DFT results

Crystal  Space group  System  Method  Strain perpendicular to the (10-10) plane [%]
Hg2Cd3S4Te  R3m  +0.75% biaxial strain in the (10-10) plane  r2SCAN  -0.914
B5PAs3Sb  R3m  +3% biaxial strain in the (10-10) plane  HSE06  -0.825